With HSE06 ΔSCF on r2SCAN+rVV10 geometries, we obtain for a surface O atom (bonded to Si, and to Si of the adsorbate; 0.3 Å below the adsorbate-free surface's top heavy atom) beside reacted Si(OEt)4 (split into C6H15O3Si (on O) and C2H5O (on Si)) on dried amorphous SiO2, with strained, exposed Si and 1.4 free OH per nm² (coverage 0.69 per nm²) (remark: its lab check passed, but had no case like this; one small patch, and a learned potential made the glass; the surface is metastable, as it has a lower form; other products may be lower) an EB(O 1s) (adsorbate-free surface E_vac = 0, calibrated to one experimental line) of 537.96 eV and an O 1s core-level shift with respect to the substrate line of -0.20 eV.